DFT results

Within HSE06 on r²SCAN geometries, an In atom (bonded to 5 O; to 6 O without the defect; 2.35 Å from the defect) at an O vacancy holding one H (charge +1; as H on metal; the missing O was bonded to 3 In; nearest metals In at 2.0 Å, In at 2.3 Å, In at 2.3 Å, Zn at 3.0 Å and In at 3.4 Å) in non-crystalline In-Zn oxide of metal composition In:Zn = 5:1 (remark: such values missed their lab check, which had only other elements; a learned potential made the glass) is found to have an indium-115 quadrupolar coupling C_Q of -322 MHz.
Within HSE06 on r²SCAN geometries, an In atom (bonded to 6 O; 3.88 Å from the defect) at an O vacancy holding one H (charge +1; as H on metal; the missing O was bonded to 1 In and 2 Ga; nearest metals Ga at 1.9 Å, In at 2.2 Å, Ga at 2.4 Å, Ga at 2.9 Å and Ga at 3.5 Å) in non-crystalline In-Ga oxide of metal composition In:Ga = 1:1 (remark: such values missed their lab check, which had only other elements; a learned potential made the glass) is found to have an indium-115 quadrupolar coupling C_Q of 245 MHz.
An In atom (neighbours O at 2.05, 2.07, 2.09, 2.18 and 2.24 Å; nearest metal Zn at 2.90 Å; 2.28 Å from the defect) at an O vacancy (charge +2; the missing O was bonded to 4 In; nearest metals In at 2.1 Å, In at 2.3 Å, In at 2.5 Å, In at 2.6 Å and In at 3.3 Å) in non-crystalline In-Zn oxide of metal composition In:Zn = 2:1 was studied in r2SCAN (remark: such values missed their lab check, which had only other elements; a learned potential made the glass), where its indium-115 quadrupolar coupling C_Q equals -221 MHz and its η_Q equals 0.14.
Within HSE06 on r²SCAN geometries, an In atom (bonded to 5 O; to 6 O without the defect; 2.42 Å from the defect) at an O vacancy (charge +2; the missing O was bonded to 3 In; nearest metals In at 2.2 Å, In at 2.4 Å, In at 2.6 Å, In at 3.0 Å and In at 3.4 Å) in In2O3 in the amorphous phase (remark: such values missed their lab check, which had only other elements; a learned potential made the glass) is found to have an indium-115 quadrupolar coupling C_Q of 241 MHz.
An In atom (bonded to 5 O; 2.53 Å from the defect) at interstitial H (charge -1; as a hydroxyl; nearest metals In at 2.5 Å, In at 2.6 Å, In at 2.6 Å, Ga at 2.7 Å and Zn at 3.0 Å) in amorphous indium gallium zinc oxide with an atomic ratio of In:Ga:Zn = 5:1:3 was studied in HSE06 on r²SCAN geometries (remark: such values missed their lab check, which had only other elements; a learned potential made the glass; it may ionize in a larger cell; metals trap two of the electrons, and in HSE06 such forms are almost never as stable as charge +1), where its indium-115 quadrupolar coupling C_Q equals -264 MHz.
Within r²SCAN with semicore states, an In atom (bonded to 5 O at 2.06 to 2.33 Å) in non-crystalline In-Zn oxide of metal composition In:Zn = 1:2 (non-defective cell, melt-quench realization 5) (remark: such values missed their lab check, which had only other elements; a learned potential made the glass) is found to have an indium-115 quadrupolar coupling C_Q of -302 MHz.
An In atom (bonded to 7 O; 3.64 Å from the defect) at an O vacancy with one H 2.8 Å away (charge -1; as H on metal; the missing O was bonded to 2 In and 2 Ga; the metals nearest to the vacant site are In at 1.8 Å, Ga at 1.9 Å, In at 2.2 Å, Ga at 2.5 Å and Ga at 3.6 Å) in non-crystalline In-Ga oxide of metal composition In:Ga = 2:1 was studied in r2SCAN (remark: such values missed their lab check, which had only other elements; a learned potential made the glass; metals trap two of the electrons, and in HSE06 such forms are almost never as stable as charge +1; includes a lasting rearrangement of the glass), where its indium-115 quadrupolar coupling C_Q equals -231 MHz and its η_Q equals 0.56.
An In atom (bonded to 6 O; 3.71 Å from the defect) at an O vacancy holding one H (charge +1; as H on metal; the missing O was bonded to 4 In; nearest metals In at 2.1 Å, In at 2.2 Å, In at 2.6 Å, In at 2.6 Å and In at 3.7 Å) in amorphous indium gallium zinc oxide with an atomic ratio of In:Ga:Zn = 3:1:1 was studied in r2SCAN (remark: such values missed their lab check, which had only other elements; a learned potential made the glass; the sign means little, as η is near 1), where its indium-115 quadrupolar coupling C_Q equals 183 MHz and its η_Q equals 0.96.
An In atom (bonded to 6 O; 3.66 Å from the defect) at interstitial H (charge -1; as H on metal; nearest metals In at 1.8 Å, In at 2.0 Å, Ga at 2.9 Å, In at 3.1 Å and In at 3.3 Å) in amorphous In-Ga oxide (In:Ga = 3:1) was studied in HSE06 on r²SCAN geometries (remark: such values missed their lab check, which had only other elements; a learned potential made the glass; usually not the lowest form at this charge), where its indium-115 quadrupolar coupling C_Q equals 245 MHz.
An In atom (bonded to 5 O; 3.76 Å from the defect) at interstitial H (charge +1; as a hydroxyl; nearest metals In at 2.4 Å, In at 2.4 Å, Ga at 2.4 Å, Zn at 2.6 Å and Zn at 3.2 Å) in amorphous indium gallium zinc oxide with an atomic ratio of In:Ga:Zn = 3:1:2 was studied in r2SCAN (remark: such values missed their lab check, which had only other elements; a learned potential made the glass), where its indium-115 quadrupolar coupling C_Q equals 112 MHz and its η_Q equals 0.31.
An In atom (bonded to 6 O; 2.72 Å from the defect) at interstitial H (charge +1; as a hydroxyl; nearest metals In at 2.4 Å, In at 2.6 Å, In at 2.7 Å, In at 2.8 Å and In at 3.1 Å) in amorphous indium gallium zinc oxide with an atomic ratio of In:Ga:Zn = 10:1:1 was studied in LAK on r²SCAN geometries (remark: such values missed their lab check, which had only other elements; a learned potential made the glass; the sign means little, as η is near 1), where its indium-115 quadrupolar coupling C_Q equals -250 MHz.
Within r²SCAN with semicore states, an In atom (bonded to 6 O at 2.10 to 2.32 Å) in non-crystalline In-Zn oxide of metal composition In:Zn = 1:1 (non-defective cell, melt-quench realization 7) (remark: such values missed their lab check, which had only other elements; a learned potential made the glass) is found to have an indium-115 quadrupolar coupling C_Q of -179 MHz.
Within LAK on r²SCAN geometries, an In atom (bonded to 6 O; to 5 O without the defect; 2.54 Å from the defect) at interstitial H (charge -1; as a hydroxyl; nearest metals Zn at 2.1 Å, Zn at 2.3 Å, Zn at 2.4 Å, In at 2.5 Å and In at 2.7 Å) in amorphous indium gallium zinc oxide with an atomic ratio of In:Ga:Zn = 2:1:3 (remark: such values missed their lab check, which had only other elements; a learned potential made the glass; the structure isn't a minimum in HSE06; metals trap two of the electrons, and in HSE06 such forms are almost never as stable as charge +1; includes a lasting rearrangement of the glass) is found to have an indium-115 quadrupolar coupling C_Q of 229 MHz.
Within LAK on r²SCAN geometries, an In atom (neighbours O at 2.01, 2.06, 2.11 and 2.16 Å; nearest metal Zn at 2.92 Å; 2.59 Å from the defect) at an O vacancy (charge +2; the missing O was bonded to 2 In and 1 Ga; nearest metals Ga at 1.8 Å, In at 2.4 Å, In at 2.6 Å, Zn at 3.2 Å and In at 3.5 Å) in amorphous indium gallium zinc oxide with an atomic ratio of In:Ga:Zn = 5:1:6 (remark: such values missed their lab check, which had only other elements; a learned potential made the glass; the sign means little, as η is near 1) is found to have an indium-115 quadrupolar coupling C_Q of -342 MHz and a η_Q of 0.93.
Within HSE06 on r²SCAN geometries, an In atom (bonded to 6 O; 2.65 Å from the defect) at interstitial H (charge -1; as a hydroxyl; nearest metals Ga at 2.2 Å, Ga at 2.3 Å, In at 2.7 Å, Ga at 3.3 Å and Ga at 3.6 Å) in non-crystalline In-Ga oxide of metal composition In:Ga = 1:5 (remark: such values missed their lab check, which had only other elements; a learned potential made the glass; the structure isn't a minimum in HSE06; it may ionize in a larger cell; metals trap two of the electrons, and in HSE06 such forms are almost never as stable as charge +1) is found to have an indium-115 quadrupolar coupling C_Q of 282 MHz.
An In atom (bonded to 6 O; to 5 O without the defect; 2.66 Å from the defect) at an O vacancy (charge 0; the missing O was bonded to 1 In and 2 Ga; nearest metals Ga at 1.5 Å, Ga at 1.7 Å, In at 2.7 Å, Ga at 3.3 Å and Zn at 3.6 Å) in amorphous indium gallium zinc oxide with an atomic ratio of In:Ga:Zn = 3:2:1 was studied in r2SCAN (remark: such values missed their lab check, which had only other elements; a learned potential made the glass), where its indium-115 quadrupolar coupling C_Q equals 229 MHz and its η_Q equals 0.33.
Within LAK on r²SCAN geometries, an In atom (with a share of the trapped electrons; neighbours O at 2.16, 2.17, 2.24, 2.26 and 2.57 Å; nearest metal In at 2.80 Å; 1.91 Å from the defect) at an O vacancy with one H 2.3 Å away (charge -1; as H on metal; the missing O was bonded to 3 In and 1 Ga; the metals nearest to the vacant site are In at 1.9 Å, In at 1.9 Å, Ga at 2.1 Å, In at 2.6 Å and Ga at 3.6 Å) in InGaZnO4 in the amorphous phase (remark: such values missed their lab check, which had only other elements; a learned potential made the glass; it may ionize in a larger cell; metals trap two of the electrons, and in HSE06 such forms are almost never as stable as charge +1) is found to have an indium-115 quadrupolar coupling C_Q of -235 MHz and a η_Q of 0.29.
Within HSE06 on r²SCAN geometries, an In atom (bonded to 6 O; 3.98 Å from the defect) at interstitial H (charge -1; as H on metal; nearest metals Ga at 1.6 Å, Zn at 1.8 Å, In at 2.5 Å, Zn at 2.7 Å and Ga at 3.1 Å) in amorphous indium gallium zinc oxide with an atomic ratio of In:Ga:Zn = 4:1:1 (remark: such values missed their lab check, which had only other elements; a learned potential made the glass; usually not the lowest form at this charge; includes a lasting rearrangement of the glass) is found to have an indium-115 quadrupolar coupling C_Q of 174 MHz.
Within HSE06 on r²SCAN geometries, an In atom (bonded to 6 O; to 5 O without the defect; 3.89 Å from the defect) at an O vacancy (charge +2; the missing O was bonded to 3 In and 1 Ga; nearest metals In at 2.3 Å, In at 2.3 Å, Ga at 2.5 Å, In at 2.9 Å and Ga at 3.6 Å) in non-crystalline In-Ga oxide of metal composition In:Ga = 1:2 (remark: such values missed their lab check, which had only other elements; a learned potential made the glass; includes a lasting rearrangement of the glass) is found to have an indium-115 quadrupolar coupling C_Q of 229 MHz.